DFT results

Q: What does DFT (r2SCAN) give for SrGa2O4 in P6322?
A: The electron effective mass is 0.39 electron masses.

Task: estimate the DFT (r2SCAN) result for Ca2Si in Fm-3m, no. 225.
Answer: electron effective mass 0.49 electron masses